| compound | symmetry | case | theory | remark | result |
|---|---|---|---|---|---|
| RuTaCN | Amm2, No. 38 | - | HISS | - | theoretical bandgap 0.00 eV |
| Ti3Ag2NiGaAl2 | Amm2, No. 38 | - | HSE12s | - | average volume per atom 15.5 Å^3/atom |
| Al5N2PSbAs | Cm, No. 8 | - | r²SCAN | doubtful: it relaxed to a cell whose proportions differ from the given one's by over 8% | average volume per atom 17.1 Å^3/atom |
| ZnSiN2 | I-42d, No. 122 | - | SOGGA | - | hole conductivity effective mass (directional harmonic mean) 1.161 mₑ; isotropic shear modulus μ (Hill approximation) 118.4 GPa; aggregate Young's modulus Y (VRH) 299.9 GPa; elastic stiffness coefficient c11 315.2 GPa; elastic stiffness coefficient c12 153.1 GPa |
| TiSi2-type RuAl2 | - | - | DFT-LDA | - | E_f -0.69 eV/atom |
| tin carbide (Sn7C) | Pmm2, No. 25 | +1.5% strain along [001], no Poisson relaxation | MVS | - | density of states within about 0.2 eV of the Fermi energy 0.086 states/eV per atom |
| MoPt2-type VPt2 | - | under biaxial strain of -0.75% in the (010) plane | SG4 | without LO-TO splitting | maximum zone-center phonon frequency (no LO-TO splitting) 240 cm⁻¹ |
| calcium indium aluminum selenide (CaInAlSe4) | I-4, No. 82 | - | GGA-PBEsol | doubtful | hole conductivity effective mass (directional harmonic mean) 1.097 mₑ |
| Ti6WO12 | R-3 | - | vdW-DF-cx | - | maximum local spin moment 1.460 μB |
| intermetallic ZrNbIn | I4mm, No. 107 | - | HSE | - | E_f -0.10 eV/atom |
| GeC | R3m, No. 160 | - | HSE | - | theoretical min. direct gap 4.261 eV |
| strontium gallium thallium sulfide (SrGaTlS4) | P4/nbm, No. 125 | - | DFT-LDA | - | CBM effective mass 0.28 mₑ |
| gold tantalum selenide (Au3TaSe4) | P-43m, No. 215 | - | GGA-PBEsol | - | elastic stiffness coefficient c44 14.14 GPa; polycrystalline Poisson's ratio ν (Hill average) 0.284; longitudinal sound velocity vl (polycrystalline) 2.659 km s⁻¹; transverse sound velocity vt of the polycrystalline aggregate 1.461 km s⁻¹; θD from the mean sound velocity 161.3 K |
| intermetallic SrPt2Zn3 | P6/mmm, No. 191 | shear strain of +3.38% between the [11-20] and [1-100] directions | GGA-PBEsol | - | wavenumber of the lowest-lying optical phonon at the Brillouin zone centre (negative if imaginary) 82.42 cm⁻¹ |
| YFe2SiP | I4mm, No. 107 | - | r2SCAN+rVV10 | - | density of states within about 0.2 eV of the Fermi energy 0.483 states/eV per atom |
| In3Al2P2As3 | Imm2, No. 44 | shear strain of +3% between the [100] and [001] directions | MACE-MPA-0 (machine-learned potential) | without LO-TO splitting | maximum zone-center phonon frequency (no LO-TO splitting) 378 cm⁻¹ |